DFT results

Q: What does hybrid DFT (HSE06) give for a Rh_{Ge} center in cristobalite-like germanium diselenide [I-42d]?
A: The shortest Rh–Se bond length, q = -3 is 2.38 Å and the off-center distance of the Rh dopant, charge state -3 is 0.59 Å.